Calculated properties

| crystal | symmetry | system | method | result | measured |
|---|---|---|---|---|---|
| rhombohedral InSe | R3̄m, no. 166 | - | DFT-HSE06 | calculated band gap 1.11 eV | InSe (rhombohedral, R3m): band gap 1.32 eV (indirect) |
| GaCr(BO3)2 | R-3 | - | DFT-r2SCAN | largest atomic moment 2.46 μB; magnetisation 0.41 T; lead of parallel spins over the best other order 1 meV per magnetic atom | - |
| YbIrSb | Pnma | - | DFT-r2SCAN | density 12.82 g/cm³; energy above competing phases -18 meV/atom; cohesive energy 4.77 eV/atom; states at Fermi level 1.48 per eV per atom | - |
| monoclinic Ga₃PdZr₃ | C2/m, no. 12 | - | DFT-r2SCAN | net moment 0.00 μB/atom | - |
| orthorhombic In₃Cu₂La₃ | Cmcm, no. 63 | - | r2SCAN+rVV10 | energy of formation -0.46 eV/atom | - |
| rocksalt LaO | Fm3̄m, no. 225 | - | DFT-r2SCAN | bulk modulus 135 GPa | - |
| trigonal Ir₂AgO₆ | P3̄1m, no. 162 | - | DFT-r2SCAN | volume 12.1 Å³/atom | - |
| CoRu3In | Cm | - | DFT-r2SCAN | volume 14.6 Å³/atom | - |
| rhombohedral CuBa₂O₂Br | R3̄m, no. 166 | - | DFT-r2SCAN | shear modulus 15 GPa; Young's modulus 41 GPa | - |
| rhombohedral ordered Mg₀.₂₅Cd₀.₇₅Te₀.₉₃₇₅Se₀.₀₆₂₅ | R3m, no. 160 | - | HSEsol | volume 33.4 Å³/atom | - |
| rhombohedral VAlO₃ (100) | R3̄, no. 148 | on: anion, u: V 3 | r2SCAN+U with 3 eV on V | adsorption energy of H on an anion -0.36 eV | - |
| Heusler ZnCo₂Ge | - | - | DFT-r2SCAN | volume 11.5 Å³/atom | - |